{"formula": "BaAuGe", "sg": "P63/mmc, No. 194", "case": "neutral Ge vacancy defect (VGe), 24-atom supercell", "xc": "DFT (PBEsol)", "near-Fermi-level density of states (DOS, window half-width ≈ 0.4 eV) [states/eV per atom]": 0.656}
{"formula": "Ti2SiMoC4", "sg": "P3m1, No. 156", "case": "neutral Ti antisite on the Mo site (TiMo) (site 2 of 2), 48-atom supercell", "xc": "MS-B86bl", "near-Fermi-level density of states (DOS, window half-width ≈ 0.4 eV) [states/eV per atom]": 0.361}
{"formula": "LaOs2Cu2C", "sg": "P4/mmm, No. 123", "xc": "MS1", "near-Fermi-level density of states (DOS, window half-width ≈ 0.4 eV) [states/eV per atom]": 0.691}
{"formula": "BaAuZn2Ge", "sg": "I4mm, No. 107", "case": "neutral Ba vacancy defect (VBa), 25-atom supercell", "xc": "HSE06 hybrid DFT", "near-Fermi-level density of states (DOS, window half-width ≈ 0.4 eV) [states/eV per atom]": 0.325}
{"formula": "ZrAuZn2", "sg": "F-43m, No. 216", "case": "Ni-on-Zn substitution (NiZn) (next to 4 Au and 4 Zn), sublattice concentration 1/16", "xc": "HSE06 hybrid DFT", "near-Fermi-level density of states (DOS, window half-width ≈ 0.4 eV) [states/eV per atom]": 0.234}
{"formula": "MoPtNi2", "sg": "I4/mmm, No. 139", "case": "neutral Ni vacancy defect (VNi), 32-atom supercell", "xc": "r²SCAN+rVV10", "near-Fermi-level density of states (DOS, window half-width ≈ 0.4 eV) [states/eV per atom]": 0.795}
{"formula": "Ga4AlAsSb4", "sg": "R3m, No. 160", "case": "Ge-on-Ga substitution (GeGa) (site 4 of 4), x_Ge = 25%", "xc": "HSE06 hybrid DFT", "near-Fermi-level density of states (DOS, window half-width ≈ 0.4 eV) [states/eV per atom]": 0.172}
{"formula": "BiRu3O6", "sg": "R3, No. 146", "case": "Pb-on-Ru substitution (PbRu) (site 2 of 3), sublattice concentration 1/9", "xc": "r²SCAN+rVV10", "near-Fermi-level density of states (DOS, window half-width ≈ 0.4 eV) [states/eV per atom]": 0.558}
{"formula": "IrB3", "sg": "P-6m2", "case": "neutral Ir vacancy, 72-atom cell", "xc": "LAK", "near-Fermi-level density of states (DOS, window half-width ≈ 0.4 eV) [states/eV per atom]": 0.352}
{"formula": "FeAl6", "sg": "Cmcm", "case": "Pt substituting for Fe, 1 in 4", "xc": "DFT-LDA", "near-Fermi-level density of states (DOS, window half-width ≈ 0.4 eV) [states/eV per atom]": 0.374}
{"formula": "Cu3Au-type PdCu3", "case": "Au-on-Cu substitution (AuCu), x_Au = 16.7%", "xc": "WC", "near-Fermi-level density of states (DOS, window half-width ≈ 0.4 eV) [states/eV per atom]": 0.343}
{"formula": "Sc5ZrRu6", "sg": "C2/m, No. 12", "case": "Ta-on-Sc substitution (TaSc) (site 3 of 3), sublattice concentration 1/10", "xc": "r2SCAN meta-GGA", "near-Fermi-level density of states (DOS, window half-width ≈ 0.4 eV) [states/eV per atom]": 0.645}
{"formula": "Ta2Mo3S5Se5", "sg": "P1", "case": "Bi substituting for Mo (next to 4 S and 2 Se), 1 in 6", "xc": "rVV10", "near-Fermi-level density of states (DOS, window half-width ≈ 0.4 eV) [states/eV per atom]": 0.481}
{"formula": "Pd9AuSn2", "sg": "P4/mmm, No. 123", "case": "neutral Sn antisite on the Pd site (SnPd) (site 1 of 4), 24-atom supercell", "xc": "r2SCAN meta-GGA", "near-Fermi-level density of states (DOS, window half-width ≈ 0.4 eV) [states/eV per atom]": 0.485}
{"formula": "YAg2Al", "sg": "Fm-3m, No. 225", "case": "Au-on-Ag substitution (AuAg), sublattice concentration 1/32", "xc": "r²SCAN+D3(BJ)+SOC", "remark": "doubtful: the k-mesh, or the interpolation on it, may be too coarse", "near-Fermi-level density of states (DOS, window half-width ≈ 0.4 eV) [states/eV per atom]": 0.428}
{"formula": "SrMg6Ga2", "sg": "P4/mmm, No. 123", "case": "neutral Sr vacancy defect (VSr), 36-atom supercell", "xc": "r2SCAN meta-GGA", "near-Fermi-level density of states (DOS, window half-width ≈ 0.4 eV) [states/eV per atom]": 0.406}